DFT results

At the HSE06 on r²SCAN geometries level, the C vacancy at the Si-core 90° Shockley partial in SiC (space group F-43m) (Burgers vector 1/6⟨112⟩, line along ⟨110⟩, glide plane (111), core structure: glide set, with the double-period reconstruction, one defect per 12.3 Å of line) (remark: not checked against measurements) shows a lowest-formation-energy charge state in the dislocation core, EF at midgap of 2 e, a most stable charge state in the bulk with the Fermi level at mid-gap of 2 e, a charge transition level ε(+2/+1) at the dislocation core, relative to the bulk VBM of 1.13 eV, a charge transition level ε(+1/0) at the dislocation core, relative to the bulk VBM of 1.22 eV, a charge transition level ε(+2/+1) in the bulk, relative to the VBM of 1.75 eV and a charge transition level ε(+1/0) in the bulk, relative to the VBM of 1.82 eV.

At the HSE06 on r²SCAN geometries level, substitutional Pt on the Si site at a perfect screw dislocation in Si (space group Fd-3m) (Burgers vector 1/2⟨110⟩, line along ⟨110⟩, core structure: glide set, reconstructed with a double period, one defect per 15.4 Å of line) (remark: not checked against measurements) shows a lowest-formation-energy charge state in the dislocation core, EF at midgap of 0.00 e, a most stable charge state in the bulk with the Fermi level at mid-gap of 0.00 e, a charge transition level ε(+2/+1) in the bulk, relative to the VBM of 0.07 eV, a charge transition level ε(+1/0) in the bulk, relative to the VBM of 0.35 eV and a charge transition level ε(0/-1) in the bulk, relative to the VBM of 0.88 eV.